Simulation summary

Mg4O5V [R-3m], temperature: 300 | r2SCAN+U (remark: without scattering by spins) | maximum directional κ_L at 300 K from the r2SCAN+U phonon Boltzmann transport equation: 30.52 W/(m·K) | average κ_L at 300 K without isotope scattering (r2SCAN+U, phonon BTE): 28.77 W/(m·K) | BTE-calculated LTC along the a axis at 300 K using r2SCAN+U: 30.52 W/(m·K) | lattice thermal conductivity along the b axis at 300 K (BTE, r2SCAN+U): 30.52 W/(m·K) | κ_ph ∥ c (300 K, BTE, r2SCAN with Hubbard U): 17.84 W/(m·K)